Simulation summary

| Formula | Symmetry | System | Method | Remark | Result |
|---|---|---|---|---|---|
| clean (0001) facet of Ru | - | reaction Hf(OtBu)4 → Hf(OtBu)3* + OtBu* (Hf(OtBu)4 = tetrakis(tert-butoxo)hafnium) at a full inhibitor layer of trimethoxy(propyl)silane (bound by Si(nPr)(OMe)3 → SiC6H15O3* + ½ H2; 1.9 per nm²), surface cell area 1.57 nm² | rev-vdW-DF2//r2SCAN+rVV10 | not checked against measurements; from a constrained structure, not a true saddle; the inhibitors move aside, over an unknown barrier | ΔE_TS (vs. separated reactants) 3.23 eV; reaction barrier from the adsorbed state 4.06 eV; inhibitor-induced shift in transition-state energy (inhibited minus uninhibited surface, each at its best site) 4.89 eV |
| clean RuAl(110) | - | surface Al atom (bonded to 6 Ru and 3 Al, and to F of the adsorbate; level with the adsorbate-free surface's top heavy atom) beside reacted MoF6 (split into F5Mo (on Al and Ru) and F (on Al and Ru)), coverage = 1.00/nm2 | PBEsol ΔSCF on r2SCAN+rVV10 geometries | its lab check passed, but had no case like this; its calibration, in a metal, may not carry over; other products may be lower | Al 2p3/2 binding energy (referenced to the Fermi level, calibrated to one measured line) 72.30 eV |
| wurtzite CdS | P63mc | Ni on Cd's site | DD-RSH-CAM | - | nearest-neighbour Ni–S distance, charge state 0 2.38 Å; displacement of Ni from the lattice site in charge state 0 0.06 Å |
| amorphous InGaZnO4 generated with a cooling rate of 3 K/ps | - | 24 Zn atoms, defect-free quenched configuration #1 | r2SCAN with semicore states | such values missed their lab check; a learned potential made the glass | average magnitude of the ⁶⁷Zn quadrupole coupling constant C_Q over all Zn atoms 21.8 MHz; average magnitude of C_Q(⁶⁷Zn) for the 18 Zn atoms bonded to 4 O 22.7 MHz; average magnitude of C_Q(⁶⁷Zn) for the 6 Zn atoms bonded to 5 O 18.8 MHz |
| zirconium at the Σ9 (221)[1-10] symmetric tilt grain boundary in bcc molybdenum | - | 1 solute atom per 0.89 nm² | GGA-PBEsol | only its sign in r2SCAN was checked against measurements | Rice-Wang ΔW_sep per solute, no solute migration to a better surface site after cleavage (< 0 embrittling) 0.27 eV |
| Y2CoGa8 | P4/mmm | r2SCAN structure | r2SCAN + Boltzmann transport with a constant mean free path | this method missed its lab check; so anisotropic that a polycrystal's value can lie far from the mean | apparent charge-carrier density from the modulus of the mean Hall constant at 295 K 2.25 ×10²² cm⁻³; Hall mobility at 295 K divided by the mean free path in nm 1.93 cm2/V·s |
| gas-phase dissociation Si(nPr)F3 → Si(nPr)F2 + F | - | - | ωB97M-V//ωB97X-D3(BJ) | not checked against measurements | ΔE_diss(0 K) 7.07 eV |
| a free-standing (-111) film of 5 cation layers cut from monoclinic (P21/c) Hf0.5Zr0.5O2 | - | Hf and Zr in alternate planes, with 3 NH3 taken up on each face per 44 Å² cell | LDA on r2SCAN+rVV10 geometries | not checked against measurements | E_surf (mean of both faces, relative to the crystal and free NH3 at 0 K) 0.0 J/m²; energy above the monoclinic bulk (space group P21/c), with NH3 referenced to the free molecule at 0 K -2.4 meV per cation; binding energy per adsorbed NH3 relative to the pristine film (negative for favorable binding) -1.235 eV |
| gas-phase reaction Sn(NEtMe)4 + H2S → Sn(NEtMe)3(SH) + HNEtMe | - | - | ωB97M(2)//PBE0-D3(BJ) | not checked against measurements; the reactants first form a complex; the barrier from the reactants' complex may be much higher | apparent enthalpy barrier of the single step at 298 K, relative to infinitely separated reactants -4.0 kJ/mol |
| polar orthorhombic HfO2 doped with 12.5% Ce (cation-site basis), dopant-ordered by filling adjacent cation planes perpendicular to the Pca2_1 c axis in turn | - | stress-free Hf28Ce4O64 supercell, uniform polarization switching with interchange of the polar and nonpolar layers | r²SCAN | not checked against measurements; another path to the same state is lower | energy barrier for polarization reversal 44.9 meV per formula unit |
| hydroxylated monoclinic HfO2(-111) with 2.3×10¹⁴ cm⁻² terminal and 2.3×10¹⁴ cm⁻² bridging OH groups | - | reaction (O)2Hf(NMe2)2* + H2O → (O)2Hf(NMe2)(OH)* + HNMe2 (co-reactant's ligand exchange; following O-H* + Hf(NMe2)4 → O-Hf(NMe2)3* + HNMe2 and then O-H* + O-Hf(NMe2)3* → (O)2Hf(NMe2)2* + HNMe2; the grafted Hf is bonded to four O of the surface), 1.31 nm² supercell | HSE06-D3(BJ)//r2SCAN+rVV10 | not checked against measurements | ΔE_ads before reaction (negative if bound) -1.43 eV; E(separated products) − E(separated reactants) -0.38 eV; energy change from separated reactants to products still adsorbed on the surface -1.60 eV; desorption energy of the volatile product 1.22 eV |
| β-Si3N4(0001) with 6.0 OH and 6.0 NH per nm² | - | reaction O-[C3H9Si]* + MoCl5 → O-MoCl4* + [C3H9Si]Cl at a full inhibitor layer of (dimethylamino)trimethylsilane (bound by SiMe3(NMe2) + H* → SiC3H9* + C2H7N; 2.0 per nm²), less one molecule per cell,, 1.50 nm² cell | r2SCAN+rVV10 | not checked against measurements; the slab has a lower form | reaction energy to the adsorbed products, relative to the separated reactants -0.34 eV; E(separated products) − E(separated reactants) 0.07 eV |
| gaseous Cr(CO)4⁻ | - | doublet, anion of: tetracarbonylchromium | ωB97X-D3(BJ) | - | shortest center-to-ligand Cr-C distance 1.806 Å; longest Cr–C distance from the central atom to a ligand 1.878 Å; min ∠C-Cr-C 88 degrees; θ_max(C–Cr–C) 168 degrees |
| amorphous Al2O3 with 7.2 OH groups/nm² | - | C atom (bonded to 3 H and S) of intact adsorbed MeSO3H, coverage = 0.90/nm2 | r2SCAN on r2SCAN+rVV10 geometries | one small patch, and a learned potential made the glass; the surface is metastable, as it has a lower form; at best metastable, as a reacted form is lower | C Bader charge (ground state) -0.20 e; Bader charge of C with the core hole (hole charge included) -1.20 e; gain in QTAIM electron population of the adsorbate due to the core hole (exaggerates the charge transfer) 0.10 |
| layer of surface-bound NH3 on (010)-oriented NiSi with nickel–silicon termination (unit cell with b < a < c) | - | supercell area of 1.16 nm² | RPBE//rev-vdW-DF2 | not checked against measurements | adsorption energy per adsorbate averaged over the adlayer, 0.9 per square nanometre, negative if bound -0.60 eV; adsorption energy per adsorbate averaged over the adlayer, 3.5 per square nanometre, negative if bound -0.40 eV; adsorption energy per adsorbate averaged over the adlayer, 5.2 per square nanometre, negative if bound -0.18 eV; adsorption energy per adsorbate averaged over the adlayer, 6.9 per square nanometre, negative if bound -0.05 eV |
| pristine C54 TiSi2(001) | - | O atom (in OH; bonded to H, and to Ti of the surface; accepting an H bond from O) of reacted H2O2 (split into OH (on Ti) and OH (on Si and Ti)), coverage = 0.64/nm2 | PBEsol ΔSCF on r2SCAN+rVV10 geometries | not checked against measurements; the thin slab distorts; the surface is metastable, as it has a lower form; other products may be lower | O 1s binding energy shift vs. O bound to H and O in gaseous H2O2, after adding the work function of the adsorbate-free surface -5.70 eV |